Sc2SeS2 (Fdd2) by hybrid DFT (HSE06) (remark: doubtful: it includes the strain energy of another functional's geometry) → enthalpy of mixing ΔH_mix from the Fddd end members Sc2S3 and Sc2Se3 7.812 meV atom⁻¹
Sc8Se7S5 (C2) by hybrid DFT (HSE06) (remark: doubtful: it includes the strain energy of another functional's geometry) → enthalpy of mixing ΔH_mix from the Fddd end members Sc2S3 and Sc2Se3 7.947 meV atom⁻¹